Formula	Symmetry	System	Functional	Remark	Result
ordered Hf<sub>0.5</sub>Zr<sub>0.5</sub>O<sub>2</sub>	Pc, no. 7	Li<sub>i</sub> migration, an ordered alloy, path: the lowest for long-range travel along one line, charge +1	r²SCAN	a rival form or path lies close; not checked against measurements	activation volume for migration (positive when the barrier increases with pressure) 0.0 Å3; slope of migration energy vs. tensile biaxial strain in the (001) plane -5 meV/%; dE_m/dε (uniaxial stress ∥ [100], tensile ε > 0) -9 meV/%
fcc Cu	-	diffusion of copper-site tungsten via copper vacancies, path: the lowest for long-range travel	PBEsol	a rival form or path lies close; this method missed its lab check	activation volume for migration (positive when the barrier increases with pressure) -1.1 Å3; lowest slope of migration energy vs. tensile biaxial strain in the (111) plane among hop orientations -16 meV/%; strain derivative of the migration barrier for biaxial strain in the (111) plane (tensile positive), maximum over orientations 45 meV/%; min. dE_m/dε over orientations (uniaxial stress ∥ [100], tensile ε > 0) -81 meV/%; maximum strain derivative of the migration barrier over orientations, uniaxial stress along [100] (tensile strain positive) 43 meV/%
zinc-blende GaP	F-43m	As migration by the interstitial mechanism, path: the lowest for long-range travel, charge -1	HSE06	a rival form or path lies close; not checked against measurements	activation volume for migration (positive when the barrier increases with pressure) -0.5 Å3; lowest slope of migration energy vs. tensile biaxial strain in the (001) plane among hop orientations -42 meV/%; strain derivative of the migration barrier for biaxial strain in the (001) plane (tensile positive), maximum over orientations 93 meV/%; min. dE_m/dε over orientations (uniaxial stress ∥ [110], tensile ε > 0) -24 meV/%; maximum strain derivative of the migration barrier over orientations, uniaxial stress along [110] (tensile strain positive) 115 meV/%
zinc-blende GaAs	-	Cl<sub>i</sub> migration, path: the lowest for long-range travel, charge +1	PBEsol	a rival form or path lies close; the same calculation in r2SCAN missed its lab check	activation volume for migration (positive when the barrier increases with pressure) 4.5 Å3; lowest slope of migration energy vs. tensile biaxial strain in the (001) plane among hop orientations -55 meV/%; strain derivative of the migration barrier for biaxial strain in the (001) plane (tensile positive), maximum over orientations 46 meV/%; min. dE_m/dε over orientations (uniaxial stress ∥ [110], tensile ε > 0) -27 meV/%; maximum strain derivative of the migration barrier over orientations, uniaxial stress along [110] (tensile strain positive) 28 meV/%